Simulation summary

crystal & space group & theory & superconducting temperature by anisotropic Eliashberg theory in r2SCAN, with any correction for spin-orbit coupling [K] \\
\hline
Mg2Zr4O & C2/m & anisotropic Eliashberg theory in r2SCAN & 2.4 \\